Task: estimate the optB88-vdW//rev-vdW-DF2 result for the reaction Rh(MeCp)(chd)* → Rh(MeCp)* + chd* on Rh(111) precovered with 7.6 CO per nm² (1.57 nm² cell, chd: 1,3-cyclohexadiene) (remark: the same calculation in rev-vdW-DF2 missed its lab check on clean surfaces' barriers; the barrier may be too high, as the path starts above the reactants' lowest state; any barrier to entering the layer is left out).
Answer: ETS relative to the gas-phase reactant -0.98 eV

Q: What does GGA-PBEsol give for the band of the bend of OH bonded to two Hf (the 3rd highest in wavenumber of 5 such; one mode per cell) at the reacting site before the step O-HfCl3* + H2O → O-HfCl2(OH)* + HCl (earlier: HfCl4 binds at O-H and loses Cl as HCl) on OH-terminated amorphous HfO2 (6.7 OH nm⁻²) (1.2 nm² cell) (remark: not checked against measurements; one small patch, and a learned potential made the glass)?
A: The IR intensity per cell with the field normal to the surface is 12 km/mol.

Q: What does DD-PBE0 on HSE06 geometries give for Sc_Si in sinoite (disilicon dinitride oxide) (charge +1, spin 1, about C1 symmetry, nucleus: Sc with 1 O at 1.85 Å and 4 N at 1.97 to 2.87 Å, part of the defect, 2.17 Å from the atom with the most spin) (remark: transition-metal guests' couplings missed their lab check)?
A: The isotropic ⁴⁵Sc hyperfine coupling constant A_iso is -17.9 MHz and the anisotropic hyperfine constant b of ⁴⁵Sc (A∥ = a + 2b) is 1.22 MHz.

Task: estimate the r²SCAN result for a Ga atom (bonded to 4 O; 2.92 Å from the defect) at an O vacancy holding one H (charge -1; as H on metal; the missing O was bonded to 3 Ga; nearest metals Ga at 1.8 Å, Ga at 1.8 Å, Ga at 2.0 Å, Ga at 3.3 Å and Ga at 3.6 Å) in amorphous In-Ga oxide (In:Ga = 1:5) (remark: not checked against measurements; a learned potential made the glass; metals trap two of the electrons, and in HSE06 such forms are almost never as stable as charge +1; without the cell's charged background, about 0.2 eV higher per unit of positive charge; with the core hole its sign may differ).
Answer: initial-state Ga 1s core-level shift (CLS) from the mean Ga binding energy in the defect-free film -0.15 eV and ΔEB(Ga 1s, initial state) with respect to the same site in the defect-free cell -0.11 eV

Q: What does r2SCAN on r2SCAN+rVV10 geometries give for hexagonal 2H-WSe2 (P63/mmc) with W sites 4.17% occupied by Hf (6.7×10²⁰ dopants/cm³) (bulk layered crystal, periodic array of neutral dopants, at the undoped r2SCAN+rVV10 lattice, no spin-orbit coupling) (remark: the same calculation in HSE06 missed its lab check)?
A: The optical mass m_opt of the pristine host in the rigid-band approximation (RBA) at equivalent hole doping is 0.869 m₀ and the rigid-band unscreened plasma energy of the pristine host at equal hole density is 1.46 eV.

Task: estimate the rev-vdW-DF2 result for the band of the bend of CH bonded to two C and Ru (mixed with the C-C stretch of CH bonded to two C and Ru; the highest in wavenumber of 6 such; 2 modes per cell) at the reacting site before the step O-Ru(C5H5)(CO)2* + H2O → O-Ru(OH)(CO)2* + CpH (earlier: RuCpEt(CO)2 binds at O-H and loses Et as C2H6) on SiO2(101) (α-cristobalite, 4.9 single silanols/nm²) (1.6 nm² cell) (remark: not checked against measurements).
Answer: IR intensity per cell with the field normal to the surface 6.1 km/mol

Task: estimate the r2SCAN on HSE06 geometries result for the (O_As + Se_As) complex in zinc-blende gallium arsenide (F-43m, cubic) (charge +1, spin 1/2, about Cs symmetry, nucleus: Se with 4 Ga at 2.54 to 2.58 Å, part of the defect, 2.58 Å from the atom with the most spin) (remark: this charge is never the stable one).
Answer: atomic spin population (Voronoi partitioning) 0.053 electrons

Task: estimate the rev-vdW-DF2 result for SiH2I2 adsorbed on Si-terminated PtSi(011) (axes b < a < c) precovered with 15.8 Si per nm² (1.58 nm² cell) (remark: this method missed its lab check on clean surfaces; the search may have missed a lower arrangement of the layer).
Answer: adsorption energy (negative values indicate binding) -0.63 eV

Q: What does HSE give for the (Mg_Al + Ti_Al) complex in w-aluminum nitride (charge +1, spin 1/2, about Cs symmetry, nucleus: Al with 4 N at 1.89 Å, 2.87 Å from the atom with the most spin)?
A: The aluminum-27 nuclear quadrupole coupling eQV_zz/h is 1.08 MHz, the asymmetry parameter η is 0.02, the atomic spin population (Voronoi partitioning) is -0.005 electrons, the l = 0 projected spin population in the atom's PAW sphere is 0.001 electrons, the net p-electron spin within the atom's projector augmented-wave sphere is -0.002 electrons and the atomic d spin population ρd (PAW sphere) is -0.001 electrons.

Q: What does r²SCAN give for C on O's site next to N on O's site in α-Al2O3 (R-3c) (charge 0, C1 symmetry, atom: the defect's N, with 1 C and 3 Al as neighbours)?
A: The on-site force constant along the stiffest axis (all other atoms fixed) is 29.3 eV/Å², the intermediate principal value of the onsite force-constant tensor Φii (all other atoms clamped) is 23.5 eV/Å² and the on-site IFC (softest axis, other atoms fixed) is 15.0 eV/Å².

Q: What does HSE06 ΔSCF on r2SCAN+rVV10 geometries give for a surface O atom (bonded to H and In, and to Hf of the adsorbate; 0.5 Å above the adsorbate-free surface's top heavy atom) beside reacted Hf(NMe2)4 (turned into C8H25HfN4 (with H from the slab, on In and O)) on hydroxylated (111) surface of bixbyite-type In2O3 with a bridging OH coverage of 3.4 nm⁻² (coverage 0.56 per nm²) (remark: its lab check passed, but had no case like this; other products may be lower)?
A: The O 1s binding energy (referenced to the vacuum level of the adsorbate-free surface, calibrated to one measured line) is 535.56 eV and the O 1s BE shift from the substrate signal is 1.73 eV.

Q: What does HSE06+D3(BJ) give for an O dangling bond (backed by one Hf) with added H near the interface of amorphous HfO2 on monolayer MoS2 (2.0 Å into the amorphous HfO2 from interface 1) (remark: one site in one model; a lower structure may be missing; not checked against measurements)?
A: The passivation energy relative to molecular H2, EF at mid-gap of single-layer MoS2, negative when exothermic is -2.84 eV.

Q: What does r²SCAN give for Hf migration by the vacancy mechanism in Nb4N3 (I4/mmm) (on Nb's site, paired with a vacancy of Nb) (remark: not checked against measurements)?
A: The Eb(solute–vacancy), with Eb > 0 for attraction is 0.08 eV.

Task: estimate the optB88-vdW//rev-vdW-DF2 result for the surface reaction NH3_ads → NH2_ads + H_ads on Mo(321) with 1.2 × 10¹⁴ cm⁻² of preadsorbed C6H6 (1.67 nm² cell) (remark: the same calculation in rev-vdW-DF2 missed its lab check on clean surfaces' barriers).
Answer: barrier height from the adsorbed reactant to the transition state 0.65 eV and ETS − E(separately adsorbed products) 2.07 eV

Task: estimate the ωB97X-D3(BJ) result for the reactant complex of the gas-phase protolysis Ru(Me-amd)2(CO)2 + CH3OH → Ru(Me-amd)(CH3O)(CO)2 + HMe-amd (singlet; HMe-amd: N,N'-dimethylacetamidine, Me-amd: N,N'-dimethylacetamidinate).
Answer: H-N bond distance (bond that forms during the reaction) 2.03 Å and Mayer bond order of the new H–N bond made by the reaction 0.00

Task: estimate the r2SCAN+rVV10 result for 5-atom manganese cluster on the (0001) surface of titanium (lowest form found, unreacted with the surface) (remark: this method missed its lab check; a larger cell may hold a lower, longer shape; the slab's magnetism may be an artefact).
Answer: island binding energy per atom with respect to well-separated adatoms (> 0 if bound) 0.11 eV and Eb/n relative to isolated gas-phase atoms (positive = bound) 3.19 eV